Compound & Case & Theory & Remark & Result \\
\hline
gaseous Pt(PF3)3 & name: tris(trifluorophosphine)platinum & G0W0@ωB97X-D3(BJ)//ωB97X-D3(BJ) & not checked against measurements & electron binding energy of occupied level 1, numbered downward from the highest with degenerate levels taken together 9.5 eV; electron binding energy of occupied level 2, numbered downward from the highest with degenerate levels taken together 10.0 eV; electron binding energy of occupied level 3, numbered downward from the highest with degenerate levels taken together 10.9 eV; electron binding energy of occupied level 4, numbered downward from the highest with degenerate levels taken together 14.2 eV; electron binding energy of occupied level 5, numbered downward from the highest with degenerate levels taken together 15.2 eV; electron binding energy of occupied level 6, numbered downward from the highest with degenerate levels taken together 16.0 eV \\
bare monoclinic ZrO2(-111) & C atom (in CH3Cl2Si; bonded to 3 H and Si) of reacted SiMeCl3 (split into CH3Cl2Si (on O and Zr) and Cl (on Zr)), coverage 0.75 per nm² & r2SCAN+rVV10 & other products may be lower & interatomic distance between bonded C and H atoms 1.09 Å; interatomic distance between bonded C and Si atoms 1.83 Å; perpendicular height above the outermost heavy atom of the adsorbate-free substrate 3.0 Å \\
uncoated hexagonal La$_{2}$O$_{3}$ (0001) & ordered monolayer of the amine C12H27N (R-NH2 → RNH2*, R = dodecyl), 4.99 molecules per nm², 2 per cell & r2SCAN+rVV10 on rev-vdW-DF2 geometries & this kind of calculation missed its lab check; such changes were mostly too negative & work function change upon coating (vacuum level shift, no band bending) -1.38 eV \\
amorphous Ga-Zn oxide (Ga:Zn = 1:5) & O atom (bonded to 1 Ga and 2 Zn; to 1 Ga and 3 Zn without the defect; 3.16 Å from the defect) at an O vacancy (charge +2; the missing O was bonded to 1 Ga and 3 Zn; nearest metals Zn at 2.3 Å, Zn at 2.4 Å, Zn at 2.5 Å, Ga at 3.1 Å and Zn at 3.4 Å) & HSE06 on r2SCAN geometries & such values missed their lab check; a learned potential made the glass; includes a lasting rearrangement of the glass; the sign means little, as η is near 1 & C_Q(¹⁷O) -5.75 MHz \\
the first intermediate in the aqueous cleavage of the Si-O bond of Si(OSiH3)F2-OSiH3 (a cluster model of SiO2) by F⁻ & 6 further explicit waters, etchant at 1 mol/L, associative path; at this point: adduct & B3LYP-D4/C-PCM & - & interatomic distance r(Si-O) for the bond to the departing group 1.665 Å \\
the product complex of the gas-phase ligand exchange In(CH3)3 + BBr3 → In(CH3)2Br + BBr2CH3 & singlet & ωB97X-D3(BJ) & - & entropy with respect to the infinitely separated reactants (298 K, 1 bar) -187.0 J/(mol K); additional inter-reactant In–Br bond distance 2.69 Å; Mayer bond order of the extra indium–bromine bond connecting the two reactant fragments 0.45; additional inter-reactant H–B bond distance 2.24 Å; Mayer bond order of the extra hydrogen–boron bond connecting the two reactant fragments 0.12; Hirshfeld charge of the first reactant fragment 0.17 e \\
Bi-doped GaN (P63mc, 1.39% of N sites substituted, 6.1×10²⁰ cm⁻³) & periodic array of neutral dopants, at the undoped r2SCAN lattice, no spin-orbit coupling & TASK on r2SCAN geometries & not checked against measurements & calculated mean in-gap impurity-band position ⟨E$_{IB}$⟩ − E$_{VBM}$ 1.01 eV; calculated onset of the in-gap impurity band (VBM set to zero) 0.89 eV; calculated highest energy of the in-gap dopant band relative to the VB edge 1.11 eV; electron occupancy of the impurity band in the bandgap 100 %; weight of the in-gap impurity states on the Bi site 34 %; proportion of the impurity-induced gap states on the bismuth atom's nearest neighbours 18 % \\
AlN(10-10), with one OH on each top Al and one H on each top N & band of the Al-O stretch of OH bonded to Al (2 modes per cell) at the reacting site after the step O-H* + MoO2Cl2 → O-MoO2Cl* + HCl, 0.9 nm² cell & PBEsol & the product may have lower forms & ω$_{harm}$ (intensity-weighted mean) 752 cm⁻¹ \\